{"formula": "InGaZnO₄ in the amorphous phase", "case": "Ga atom (bonded to 4 O; 3.12 Å from the defect) at an O vacancy holding one H (charge +1; as H on metal; the missing O was bonded to 1 In, 2 Ga and 1 Zn; nearest metals Ga at 1.8 Å, Zn at 2.1 Å, In at 2.3 Å, Ga at 2.3 Å and Ga at 3.4 Å)", "xc": "r²SCAN", "remark": "not checked against measurements; a learned potential made the glass; without the cell's charged background, about 0.2 eV higher per unit of positive charge; with the core hole its sign may differ", "Ga 1s XPS binding energy shift (initial-state approximation) referenced to the mean of all Ga sites in the defect-free film [eV]": -0.22, "Ga 1s binding energy shift in the initial-state approximation, relative to the same atom without the defect [eV]": 0.20}